Relaxed structures from a DFT study of Hf(cyclo[CCHCHCHCH])CpCl2 adsorbed on Hf/N-terminated HfN(100)

They can include metastable forms and reference structures, such as a clean host or a free molecule. Learned potentials proposed many of the starting structures, and made any amorphous part.

A slab (C10Cl2H9Hf61N60, net moment 0.2 μB), relaxed in rev-vdW-DF2 with the first 60 atoms held:
142
Lattice="13.205 0 0 -6.2141 11.6514 0 0 0 27.5" pbc="T T F"
N 0.01 0 6
Hf 8.166 0.388 6
N 3.117 0.777 6
Hf 11.273 1.165 6
N 6.224 1.554 6
Hf 1.175 1.942 6
N 9.331 2.33 6
Hf 4.282 2.719 6
N -0.767 3.107 6
Hf 7.389 3.495 6
N 2.34 3.884 6
Hf 10.496 4.272 6
N 5.447 4.661 6
Hf 0.398 5.049 6
N 8.554 5.437 6
Hf 3.505 5.826 6
N -1.544 6.214 6
Hf 6.613 6.603 6
N 1.563 6.991 6
Hf -3.485 7.379 6
N 4.671 7.768 6
Hf -0.378 8.156 6
N 7.778 8.544 6
Hf 2.729 8.933 6
N -2.32 9.321 6
Hf 5.836 9.71 6
N 0.787 10.098 6
Hf -4.262 10.486 6
N 3.894 10.875 6
Hf -1.155 11.263 6
Hf 0.01 0 8.265
N 8.166 0.388 8.265
Hf 3.117 0.777 8.265
N 11.273 1.165 8.265
Hf 6.224 1.554 8.265
N 1.175 1.942 8.265
Hf 9.331 2.33 8.265
N 4.282 2.719 8.265
Hf -0.767 3.107 8.265
N 7.389 3.495 8.265
Hf 2.34 3.884 8.265
N 10.496 4.272 8.265
Hf 5.447 4.661 8.265
N 0.398 5.049 8.265
Hf 8.554 5.437 8.265
N 3.505 5.826 8.265
Hf -1.544 6.214 8.265
N 6.613 6.603 8.265
Hf 1.563 6.991 8.265
N -3.485 7.379 8.265
Hf 4.671 7.768 8.265
N -0.378 8.156 8.265
Hf 7.778 8.544 8.265
N 2.729 8.933 8.265
Hf -2.32 9.321 8.265
N 5.836 9.71 8.265
Hf 0.787 10.098 8.265
N -4.262 10.486 8.265
Hf 3.894 10.875 8.265
N -1.155 11.263 8.265
Hf 8.172 0.385 10.53
Hf 11.276 1.163 10.53
Hf 1.197 1.954 10.534
Hf 4.26 2.732 10.53
Hf 7.378 3.502 10.527
Hf 10.495 4.273 10.529
Hf 0.418 5.037 10.523
Hf 3.506 5.8 10.534
Hf 6.606 6.59 10.535
Hf -3.49 7.382 10.529
Hf -0.38 8.157 10.529
Hf 2.732 8.931 10.53
Hf 5.837 9.709 10.533
Hf -4.255 10.498 10.535
Hf -1.166 11.27 10.527
N 0.018 0.008 10.574
N 3.121 0.784 10.589
N 6.218 1.557 10.578
N 9.327 2.333 10.568
N -0.761 3.106 10.575
N 2.339 3.885 10.565
N 5.442 4.653 10.589
N 8.551 5.436 10.567
N -1.538 6.211 10.571
N 1.567 6.986 10.575
N 4.668 7.756 10.574
N 7.775 8.546 10.568
N -2.321 9.324 10.567
N 0.782 10.1 10.568
N 3.898 10.872 10.563
Hf 6.232 1.549 12.717
Hf 9.335 2.326 12.716
Hf -0.773 3.11 12.718
Hf 8.556 5.438 12.716
Hf -1.55 6.218 12.713
Hf 1.559 6.994 12.718
Hf 4.674 7.774 12.719
Hf 7.779 8.543 12.717
Hf -2.32 9.32 12.717
Hf 0.793 10.097 12.717
Hf 3.894 10.874 12.719
Hf -6.208 11.646 12.719
Hf 3.127 0.78 12.819
N 1.165 1.939 12.826
N 4.287 2.715 12.769
N 7.405 3.486 12.813
Hf 5.45 4.649 12.819
N 0.372 5.064 12.792
N 3.504 5.835 12.825
N -1.14 11.255 12.816
N 8.168 0.387 12.862
N 11.277 1.165 12.862
Hf 2.333 3.888 12.901
N 10.497 4.273 12.856
N 6.614 6.603 12.851
N -3.488 7.381 12.861
N -0.379 8.155 12.857
N 2.731 8.929 12.862
N 5.838 9.708 12.861
N -4.262 10.485 12.85
C 2.07 4.063 15.163
Cl 5.533 4.192 15.447
Cl 3.519 0.921 15.451
H 0.824 2.275 15.742
H 3.121 5.984 15.696
C 1.288 3.216 16.038
C 2.489 5.154 16.014
Hf 3.597 3.132 16.75
C 2.015 4.96 17.338
C 1.266 3.751 17.353
H 6.643 2.65 17.679
H 5.093 0.468 17.805
C 5.662 2.592 18.142
C 4.849 1.445 18.21
H 0.778 3.314 18.223
H 2.196 5.61 18.192
C 4.952 3.681 18.732
C 3.618 1.801 18.833
H 5.322 4.697 18.849
H 2.789 1.13 19.041
C 3.7 3.179 19.188
H 2.947 3.742 19.731

A slab (C10Cl2H9Hf61N60), relaxed in rev-vdW-DF2 with the first 60 atoms held:
142
Lattice="13.205 0 0 -6.2141 11.6514 0 0 0 27.5" pbc="T T F"
N 0.01 0 6
Hf 8.166 0.388 6
N 3.117 0.777 6
Hf 11.273 1.165 6
N 6.224 1.554 6
Hf 1.175 1.942 6
N 9.331 2.33 6
Hf 4.282 2.719 6
N -0.767 3.107 6
Hf 7.389 3.495 6
N 2.34 3.884 6
Hf 10.496 4.272 6
N 5.447 4.661 6
Hf 0.398 5.049 6
N 8.554 5.437 6
Hf 3.505 5.826 6
N -1.544 6.214 6
Hf 6.613 6.603 6
N 1.563 6.991 6
Hf -3.485 7.379 6
N 4.671 7.768 6
Hf -0.378 8.156 6
N 7.778 8.544 6
Hf 2.729 8.933 6
N -2.32 9.321 6
Hf 5.836 9.71 6
N 0.787 10.098 6
Hf -4.262 10.486 6
N 3.894 10.875 6
Hf -1.155 11.263 6
Hf 0.01 0 8.265
N 8.166 0.388 8.265
Hf 3.117 0.777 8.265
N 11.273 1.165 8.265
Hf 6.224 1.554 8.265
N 1.175 1.942 8.265
Hf 9.331 2.33 8.265
N 4.282 2.719 8.265
Hf -0.767 3.107 8.265
N 7.389 3.495 8.265
Hf 2.34 3.884 8.265
N 10.496 4.272 8.265
Hf 5.447 4.661 8.265
N 0.398 5.049 8.265
Hf 8.554 5.437 8.265
N 3.505 5.826 8.265
Hf -1.544 6.214 8.265
N 6.613 6.603 8.265
Hf 1.563 6.991 8.265
N -3.485 7.379 8.265
Hf 4.671 7.768 8.265
N -0.378 8.156 8.265
Hf 7.778 8.544 8.265
N 2.729 8.933 8.265
Hf -2.32 9.321 8.265
N 5.836 9.71 8.265
Hf 0.787 10.098 8.265
N -4.262 10.486 8.265
Hf 3.894 10.875 8.265
N -1.155 11.263 8.265
Hf 8.162 0.389 10.524
Hf 11.281 1.177 10.53
Hf 1.173 1.96 10.528
Hf 4.266 2.724 10.527
Hf 7.387 3.497 10.532
Hf 10.511 4.276 10.519
Hf 3.483 5.819 10.518
Hf 6.613 6.604 10.531
Hf -3.474 7.373 10.487
Hf -0.379 8.138 10.507
Hf 2.72 8.918 10.524
Hf 5.838 9.709 10.526
Hf -4.259 10.479 10.529
Hf -1.158 11.255 10.533
N 0.017 0.003 10.567
N 3.111 0.776 10.58
N 6.215 1.554 10.56
N 9.332 2.338 10.565
N -0.761 3.118 10.605
N 2.338 3.886 10.599
N 5.44 4.664 10.578
N 8.559 5.439 10.594
N -1.541 6.214 10.565
N 1.561 6.99 10.59
N 4.664 7.76 10.572
N 7.782 8.541 10.576
N -2.317 9.312 10.605
N 0.781 10.086 10.566
N 3.893 10.875 10.574
Hf 0.396 5.051 10.665
Hf 3.126 0.761 12.718
Hf 6.223 1.55 12.709
Hf 9.304 2.319 12.706
Hf 5.456 4.658 12.717
N -3.506 7.401 12.65
Hf 4.683 7.777 12.711
N -0.363 8.169 12.719
Hf 7.786 8.537 12.735
Hf 0.789 10.12 12.703
Hf 3.895 10.874 12.712
Hf 7.002 11.626 12.706
N 11.259 1.149 12.84
N 1.181 1.909 12.814
N 4.296 2.711 12.814
Hf -0.79 3.086 12.838
N 10.452 4.25 12.76
Hf 8.561 5.457 12.767
N 3.516 5.844 12.769
Hf -1.605 6.218 12.839
N 2.736 8.946 12.812
Hf -2.333 9.291 12.81
N -4.261 10.481 12.842
N 8.164 0.384 12.861
N 7.387 3.497 12.865
Hf 2.35 3.866 12.873
N 0.388 5.077 12.924
N 6.608 6.602 12.86
Hf 1.552 7.018 12.862
N 5.833 9.707 12.863
N -1.157 11.249 12.873
H -0.748 1.751 15.042
Hf 0.008 4.975 15.177
C -1.856 6.505 15.152
C -3.275 6.197 15.312
C -1.843 7.955 15.253
H -0.925 8.541 15.32
H 10.413 3.47 15.421
Cl 2.634 4.13 15.369
H 9.515 5.192 15.431
Cl 1.394 7.151 15.438
C 9.172 7.365 15.549
C -3.141 8.468 15.505
C -0.735 2.632 15.692
H 8.115 7.398 15.821
H -3.38 9.498 15.776
C -1.849 3.485 15.962
H 1.224 2.424 16.741
C 0.263 2.918 16.663
C -1.514 4.317 17.061
C -0.203 3.969 17.49
H -2.145 5.085 17.494
H 0.338 4.416 18.321

A slab (C10Cl2H9Hf61N60, net moment 0.2 μB), relaxed in rev-vdW-DF2 with the first 60 atoms held:
142
Lattice="13.205 0 0 -6.2141 11.6514 0 0 0 27.5" pbc="T T F"
N 0.01 0 6
Hf 8.166 0.388 6
N 3.117 0.777 6
Hf 11.273 1.165 6
N 6.224 1.554 6
Hf 1.175 1.942 6
N 9.331 2.33 6
Hf 4.282 2.719 6
N -0.767 3.107 6
Hf 7.389 3.495 6
N 2.34 3.884 6
Hf 10.496 4.272 6
N 5.447 4.661 6
Hf 0.398 5.049 6
N 8.554 5.437 6
Hf 3.505 5.826 6
N -1.544 6.214 6
Hf 6.613 6.603 6
N 1.563 6.991 6
Hf -3.485 7.379 6
N 4.671 7.768 6
Hf -0.378 8.156 6
N 7.778 8.544 6
Hf 2.729 8.933 6
N -2.32 9.321 6
Hf 5.836 9.71 6
N 0.787 10.098 6
Hf -4.262 10.486 6
N 3.894 10.875 6
Hf -1.155 11.263 6
Hf 0.01 0 8.265
N 8.166 0.388 8.265
Hf 3.117 0.777 8.265
N 11.273 1.165 8.265
Hf 6.224 1.554 8.265
N 1.175 1.942 8.265
Hf 9.331 2.33 8.265
N 4.282 2.719 8.265
Hf -0.767 3.107 8.265
N 7.389 3.495 8.265
Hf 2.34 3.884 8.265
N 10.496 4.272 8.265
Hf 5.447 4.661 8.265
N 0.398 5.049 8.265
Hf 8.554 5.437 8.265
N 3.505 5.826 8.265
Hf -1.544 6.214 8.265
N 6.613 6.603 8.265
Hf 1.563 6.991 8.265
N -3.485 7.379 8.265
Hf 4.671 7.768 8.265
N -0.378 8.156 8.265
Hf 7.778 8.544 8.265
N 2.729 8.933 8.265
Hf -2.32 9.321 8.265
N 5.836 9.71 8.265
Hf 0.787 10.098 8.265
N -4.262 10.486 8.265
Hf 3.894 10.875 8.265
N -1.155 11.263 8.265
Hf 8.172 0.385 10.53
Hf 11.276 1.163 10.53
Hf 1.198 1.954 10.534
Hf 4.26 2.732 10.53
Hf 7.378 3.502 10.527
Hf 10.495 4.273 10.529
Hf 0.418 5.037 10.523
Hf 3.505 5.8 10.534
Hf 6.606 6.59 10.535
Hf -3.49 7.382 10.529
Hf -0.38 8.157 10.529
Hf 2.732 8.931 10.53
Hf 5.837 9.709 10.533
Hf -4.255 10.498 10.535
Hf -1.166 11.27 10.527
N 0.018 0.008 10.574
N 3.121 0.784 10.589
N 6.218 1.557 10.578
N 9.327 2.333 10.568
N -0.761 3.106 10.575
N 2.339 3.885 10.566
N 5.442 4.654 10.589
N 8.551 5.436 10.567
N -1.538 6.211 10.571
N 1.567 6.986 10.575
N 4.668 7.756 10.574
N 7.775 8.546 10.568
N -2.321 9.324 10.567
N 0.782 10.1 10.568
N 3.898 10.872 10.563
Hf 6.232 1.549 12.717
Hf 9.335 2.326 12.717
Hf -0.772 3.11 12.718
Hf 8.556 5.437 12.717
Hf -1.55 6.218 12.713
Hf 1.558 6.995 12.718
Hf 4.673 7.774 12.719
Hf 7.779 8.543 12.717
Hf -2.32 9.319 12.716
Hf 0.793 10.096 12.716
Hf 3.894 10.874 12.719
Hf -6.208 11.646 12.719
Hf 3.128 0.78 12.819
N 1.166 1.938 12.825
N 4.287 2.716 12.77
N 7.404 3.486 12.816
Hf 5.448 4.65 12.819
N 0.372 5.065 12.792
N 3.503 5.836 12.826
N -1.14 11.253 12.814
N 8.168 0.387 12.862
N 11.277 1.165 12.862
Hf 2.333 3.888 12.901
N 10.497 4.273 12.857
N 6.614 6.603 12.85
N -3.489 7.381 12.861
N -0.379 8.155 12.856
N 2.731 8.929 12.862
N 5.838 9.708 12.861
N -4.262 10.485 12.851
C 2.054 4.037 15.163
Cl 3.569 0.922 15.447
Cl 5.51 4.239 15.451
H 0.853 2.207 15.703
H 3.048 5.978 15.736
C 1.29 3.156 16.018
C 2.436 5.126 16.035
Hf 3.597 3.129 16.75
C 1.241 3.669 17.34
C 1.957 4.898 17.351
H 5.395 0.63 17.704
H 6.658 2.993 17.776
C 5.014 1.542 18.155
C 5.678 2.782 18.194
H 0.756 3.205 18.198
H 2.114 5.537 18.219
C 3.728 1.701 18.753
C 4.816 3.735 18.811
H 2.985 0.919 18.89
H 5.049 4.78 19
C 3.623 3.053 19.188
H 2.788 3.485 19.732

A slab (C10Cl2H9Hf61N60), relaxed in rev-vdW-DF2 with the first 60 atoms held:
142
Lattice="13.205 0 0 -6.2141 11.6514 0 0 0 27.5" pbc="T T F"
N 0.01 0 6
Hf 8.166 0.388 6
N 3.117 0.777 6
Hf 11.273 1.165 6
N 6.224 1.554 6
Hf 1.175 1.942 6
N 9.331 2.33 6
Hf 4.282 2.719 6
N -0.767 3.107 6
Hf 7.389 3.495 6
N 2.34 3.884 6
Hf 10.496 4.272 6
N 5.447 4.661 6
Hf 0.398 5.049 6
N 8.554 5.437 6
Hf 3.505 5.826 6
N -1.544 6.214 6
Hf 6.613 6.603 6
N 1.563 6.991 6
Hf -3.485 7.379 6
N 4.671 7.768 6
Hf -0.378 8.156 6
N 7.778 8.544 6
Hf 2.729 8.933 6
N -2.32 9.321 6
Hf 5.836 9.71 6
N 0.787 10.098 6
Hf -4.262 10.486 6
N 3.894 10.875 6
Hf -1.155 11.263 6
Hf 0.01 0 8.265
N 8.166 0.388 8.265
Hf 3.117 0.777 8.265
N 11.273 1.165 8.265
Hf 6.224 1.554 8.265
N 1.175 1.942 8.265
Hf 9.331 2.33 8.265
N 4.282 2.719 8.265
Hf -0.767 3.107 8.265
N 7.389 3.495 8.265
Hf 2.34 3.884 8.265
N 10.496 4.272 8.265
Hf 5.447 4.661 8.265
N 0.398 5.049 8.265
Hf 8.554 5.437 8.265
N 3.505 5.826 8.265
Hf -1.544 6.214 8.265
N 6.613 6.603 8.265
Hf 1.563 6.991 8.265
N -3.485 7.379 8.265
Hf 4.671 7.768 8.265
N -0.378 8.156 8.265
Hf 7.778 8.544 8.265
N 2.729 8.933 8.265
Hf -2.32 9.321 8.265
N 5.836 9.71 8.265
Hf 0.787 10.098 8.265
N -4.262 10.486 8.265
Hf 3.894 10.875 8.265
N -1.155 11.263 8.265
Hf 8.167 0.408 10.502
Hf 11.26 1.173 10.497
Hf 1.169 1.941 10.531
Hf 4.295 2.725 10.53
Hf 10.48 4.262 10.502
Hf 0.396 5.045 10.536
Hf 3.515 5.82 10.542
Hf 6.613 6.588 10.53
Hf -3.498 7.365 10.517
Hf -0.373 8.153 10.525
Hf 2.731 8.937 10.536
Hf 5.833 9.715 10.531
Hf -4.268 10.49 10.523
Hf -1.148 11.281 10.517
N 0.003 0.004 10.574
N 3.119 0.783 10.571
N 6.228 1.557 10.575
N 9.329 2.332 10.566
N -0.776 3.106 10.607
N 2.341 3.88 10.575
N 5.454 4.657 10.608
N 8.553 5.432 10.575
N -1.551 6.206 10.567
N 1.567 6.989 10.561
N 4.674 7.769 10.576
N 7.773 8.54 10.571
N -2.321 9.322 10.575
N 0.791 10.109 10.567
N 3.89 10.884 10.607
Hf 7.393 3.493 10.688
Hf 0.005 0.003 12.729
N 8.163 0.369 12.712
Hf 3.103 0.772 12.71
N 11.293 1.153 12.68
Hf 2.317 3.881 12.718
N 10.512 4.283 12.71
Hf -1.53 6.222 12.704
Hf 1.558 6.994 12.715
Hf 4.662 7.79 12.718
Hf 7.775 8.56 12.71
Hf -2.321 9.322 12.709
Hf 0.786 10.082 12.704
Hf 6.217 1.52 12.836
N 4.257 2.708 12.83
Hf -0.79 3.085 12.792
Hf 5.429 4.671 12.831
Hf 8.581 5.461 12.835
N 6.61 6.63 12.83
N -3.472 7.407 12.786
Hf 3.902 10.906 12.792
N -1.173 11.239 12.787
N 1.167 1.941 12.857
Hf 9.371 2.307 12.852
N 7.415 3.481 12.942
N 0.385 5.044 12.873
N 3.493 5.833 12.851
N -0.382 8.158 12.858
N 2.726 8.947 12.873
N 5.833 9.717 12.857
N -4.26 10.485 12.859
H 4.483 5.198 14.978
C 9.519 2.221 15.202
Hf 7.48 3.446 15.168
C 9.712 0.777 15.343
Cl 6.472 1.036 15.331
C 10.885 2.727 15.342
Cl 9.141 5.468 15.327
H 8.888 0.066 15.424
H 11.128 3.788 15.422
C 11.063 0.466 15.626
C 11.793 1.679 15.625
C 5.246 4.766 15.642
H -0.364 1.801 15.905
H 5.232 11.134 15.907
H 6.63 6.488 15.977
H 4.42 2.734 16.066
C 5.132 3.517 16.31
C 6.296 5.496 16.264
C 6.12 3.467 17.326
C 6.839 4.692 17.298
H 7.667 4.965 17.947
H 6.296 2.635 18.003
